Calculated properties

We ran r2SCAN+rVV10 on TiHfN$_2$ in R$\bar{3}$m and found that its elongation of the equilibrium crystal habit is 1, its flatness of the Wulff polyhedron is 1.01, its fraction of the Wulff shape covered by the predominant {hkl} family is 98 %, its weighted surface energy of the Wulff shape is 1.871 J m⁻², its 5 nm particle formation energy is -1.792 eV atom⁻¹ and its particle sphericity from the Wulff construction is 0.81.